First-principles data

crystal & system & method & remark & reaction energy (from the separated reactants to the separated products) [eV] & reaction energy (from the separated reactants to the adsorbed products, before desorption) [eV] & desorption energy of the gaseous product [eV] \\
\hline
Ge(100)-(2×1), with one Br on each dimer atom & etch step (*Ge)GeBr3 + F(g) → *Ge• + GeBr3F(g) (F• breaking the last Ge-Ge back bond; once the site has reacted with 2 Br2), 1.28 nm² cell & r2SCAN+rVV10 & not checked against measurements; includes the strain of a crowded layer; other bonds change too & -5.24 & -5.65 & 0.41 \\